Computed values

We ran mTASK on tetragonal AlBP₂ (P4̄m2) (-1.5% strain applied along the [110] axis) and found that its computed band gap is 1.29 eV.
When monoclinic ordered Sn₀.₄Ge₀.₆S₀.₄Te₀.₆ (Cm) (+1% uniaxial deformation along [100], cell otherwise fixed) is calculated with PET-MAD-S 1.6 (machine-learned potential), the lowest optical phonon at the zone centre (negative if imaginary) is 37.05 cm⁻¹.
We ran r2SCAN+SOC on cubic ScNi₄Au (F4̄3m) and found that its volume is 12.8 Å³ per atom.
When trigonal RbSnP (P3m1) is calculated with WC, the hole mass (harmonic mean over directions) is 0.363 m_e.